A Ca substitutional in diamond (C) (charge +2, 2 unpaired electrons) was studied in HSE06 hybrid DFT (remark: rough, as its spin state depends on the k-points), where its d(Ca–C) to the closest C atom equals 1.94 Å, its bond-stretching force constant k between Ca and its nearest C neighbor equals 20.2 eV/Å², its interatomic distance r(Ca–C) to the 2nd through 3rd closest C atoms equals 1.97 Å, its Ca–C stretching force constant for the 2nd to 3rd nearest C atoms equals 19.0 eV/Å², its interatomic distance r(Ca–C) to the 4th closest C atom equals 2.05 Å and its Ca–C stretching force constant for the 4th nearest C atom equals 16.9 eV/Å².